Computed values

r2SCAN+rVV10 run on In₆NPAs₄ (#5), Fe_In center (site 3 of 3), substituted fraction x = 1/24 (remark: doubtful: it includes the strain energy of another functional's geometry) finished: substitution energy = 1.14 eV
PBEsol run on Ta3W (P4/mmm), Mo substituting for W, 1 in 8 finished: substitution energy = -0.14 eV
r²SCAN run on Ag₃AsO₄ (#218), Co_As center, substituted fraction x = 1/4 (remark: doubtful) finished: substitution energy = 2.83 eV
r2SCAN+D3(BJ) run on ordered Ga₀.₇₅Al₀.₂₅Se (#156), I_Se center (site 5 of 8), substituted fraction x = 1/24 (remark: doubtful) finished: substitution energy = 1.82 eV
HSE06 run on c-Zr₃N₄ (#220), Re_Zr center, substituted fraction x = 1/12 (remark: doubtful: it includes the strain energy of another functional's geometry) finished: substitution energy = 5.87 eV
r²SCAN run on Cu₂InAlO₄ (#44), Ge_Al center, substituted fraction x = 1/4 finished: substitution energy = 5.31 eV
PET-OMat-S (machine-learned potential) run on FeIr₇ (#139), Cu_Fe center, substituted fraction x = 1/4 finished: substitution energy = 0.64 eV
HSE06 run on MgIn₂Bi (#123), Tl_In center, substituted fraction x = 1/16 (remark: doubtful) finished: substitution energy = -0.01 eV
PET-OMat-S (machine-learned potential) run on MoPtNi₂ (#62), Au_Pt center, substituted fraction x = 1/8 finished: substitution energy = 1.15 eV
HSE06 run on Ga₄Al₃As₄Sb₃ (#1), C_As center (site 3 of 4), substituted fraction x = 1/8 (remark: doubtful: it includes the strain energy of another functional's geometry) finished: substitution energy = 3.05 eV
BEEF-vdW run on In₂SnBi₂ (#12), Cd_In center (2-fold site), substituted fraction x = 1/12 (remark: doubtful: it includes the strain energy of another functional's geometry) finished: substitution energy = 0.07 eV
r²SCAN run on Ga7P3As4 (Imm2), Be substituting for Ga (site 4 of 7), 1 in 14 finished: substitution energy = 0.96 eV
r²SCAN run on CaAl₂B₂O₇ (#155), Ge_Al center, substituted fraction x = 1/8 (remark: doubtful: the cell isn't fully relaxed) finished: substitution energy = 6.51 eV
HSE06 run on Zr2InSn (P4/mmm), Pb substituting for In, 1 in 8 (remark: doubtful: it includes the strain energy of another functional's geometry) finished: substitution energy = 0.54 eV
PET-OMat-S (machine-learned potential) run on WMoS₂Te₂ (#11), Sc_Mo center, substituted fraction x = 1/4 (remark: doubtful: it includes the strain energy of another functional's geometry) finished: substitution energy = -1.10 eV
TPSS run on A15 Cr3Rh (Pm-3n), Ru substituting for Rh, 1 in 8 (remark: doubtful: it includes the strain energy of another functional's geometry) finished: substitution energy = 0.02 eV